DD-r²SCANH with spin-orbit coupling predicts that SrZrO3 (space group Pnma) has a difference between the lowest direct and fundamental band gaps (E_dir − Eg) in DD-r2SCANH of 0.03 eV. r2SCAN predicts that Sc6Rh2Sn (space group Immm) has a density of 5.14 g/cm3, a decomposition energy (negative if stable) of 27 meV atom⁻¹, a cohesive energy of the solid of 4.93 eV per atom and a DOS(EF) of 0.70 per eV per atom.